A Ca substitutional in C in Fd-3m, no. 227 (neutral) was studied in r²SCAN (remark: rough, as its electronic state depends on the k-points; sensitive to a small gap between the defect's levels), where its Ca–C stretching force constant for the 2 nearest C neighbors equals 25.4 eV/Å² and its k_stretch(Ca–C) for the 3rd–4th nearest C equals 18.3 eV/Å².